{"compound": "the gas-phase oxidative addition Rh(acac)(cod) + CH3CH2I → Rh(C2H5)(acac)(cod)I", "system": "acac: acetylacetonate, cod: 1,5-cyclooctadiene", "method": "ωB97X-D3(BJ)", "entropy of activation at 298 K and 1 bar (singlet pathway, from separated reactants) [J/(mol K)]": -181.6, "ZPE contribution to ΔH‡ relative to the separated reactants on the singlet surface [kJ/mol]": -1.0}
{"compound": "wurtzite-phase Al0.67Sc0.33N(0001) layer between two molybdenum (110) contacts held at the same potential", "system": "8 cation planes thick, ordered alloy with zigzag chains of the rarer cation, bcc Mo strained to fit the film, single domain, with In in place of all the outermost cations at its top interface, polarized away from the top interface", "method": "r2SCAN+rVV10", "remark": "not checked against measurements; an interface reacted", "change in electron barrier height at the top interface relative to the stoichiometric interface [eV]": 0.42}
{"compound": "(101)-oriented alpha-cristobalite SiO2 with a silanol number of 4.9 OH/nm2 (all single silanols)", "system": "reaction O-AlEt(OH)* + H2O → O-Al(OH)2* + C2H6 (co-reactant's ligand exchange; following O-H* + AlEt3 → O-AlEt2* + C2H6 and then O-AlEt2* + H2O → O-AlEt(OH)* + C2H6; the grafted Al is bonded to one O and one OH of the surface), 1.63 nm² cell", "method": "transition-state theory on HSE06-D3(BJ)//r2SCAN+rVV10", "remark": "r2SCAN+rVV10 missed its lab check on barriers", "log10 of the pseudo-first-order rate constant (s⁻¹) for reaction of a free site with the gas at 1 Torr and 200 °C": -1.3, "log10 of the pseudo-first-order rate constant (s⁻¹) for reaction of a free site with the gas at 1 Torr and 300 °C": -0.7, "log10 of the pseudo-first-order rate constant (s⁻¹) for reaction of a free site with the gas at 1 Torr and 400 °C": -0.3, "log10(k_f/s⁻¹) at 100 °C starting from the adsorbed pre-reaction complex": -4.8, "log10(k_f/s⁻¹) at 200 °C starting from the adsorbed pre-reaction complex": -1.1, "log10(k_f/s⁻¹) at 300 °C starting from the adsorbed pre-reaction complex": 1.3}
{"compound": "a single Pt adatom at an A step (with a square microfacet) of Ag(111)", "method": "transition-state theory on RPBE with r2SCAN+rVV10's prefactor", "remark": "the same calculation in r2SCAN+rVV10 missed its lab check on barriers; the adatom is metastable, as it's lower once it enters or rearranges the surface", "per-path rate constant for adatom hopping on the terrace at 25 °C [s⁻¹]": 4.9e+10}